| compound | symmetry | method | remark | result |
|---|---|---|---|---|
| cubic SnBa6S8 | No. 225 | PBEsol | doubtful | mean electronic dielectric constant ε∞ 4.934; polarization-averaged long-wavelength refractive index 2.221 |
| Ca3BBiO3 | P63/mmc | PBEsol | - | mean electronic dielectric constant ε∞ 6.078; polarization-averaged long-wavelength refractive index 2.465; birefringence (ne − no) -0.159 |